DFT results

Task: estimate the GGA-PBE result for Zr3MoTi4Si8 (space group Pmm2).
Answer: DOS near EF (about ±0.4 eV) 0.599 states/eV per atom

Task: estimate the GGA-PBEsol result for hafnium niobium chromium nitride (Hf2Nb2CrN5) (space group I4/mmm, tetragonal) (biaxially strained by +2.4% in the (001) plane).
Answer: lattice strain perpendicular to the (001) planes -1.175 %

Task: estimate the GGA-PBE result for intermetallic In2CoSn (space group P3m1, trigonal).
Answer: average volume per atom 22.3 A^3/atom

Q: What does revPBE+D3(BJ) give for a 2D sheet of BiSb5Se3Te6 (+0.75% uniaxial strain along the shortest lattice vector)?
A: The ionization potential is 4.95 eV.

Q: What does r2SCAN meta-GGA give for intermetallic ZrWAl6 (space group C2/m, monoclinic) (biaxially strained by +2% in the (001) plane)?
A: The DOS near EF (about ±0.2 eV) is 0.292 states/eV per atom.

Q: What does r2SCAN meta-GGA give for CrW3C2N2 (space group Fmm2, orthorhombic)?
A: The DOS near EF (about ±0.2 eV) is 0.374 states/eV per atom.

Task: estimate the GGA-PBEsol result for CdPbSe2 (space group P4mm) (at 4 GPa).
Answer: DOS near EF (about ±0.2 eV) 0.213 states/eV per atom and mean Fermi speed 4.242 10⁵ m/s

Task: estimate the r2SCAN meta-GGA result for SiPN3 (space group Amm2).
Answer: me* 0.53 mₑ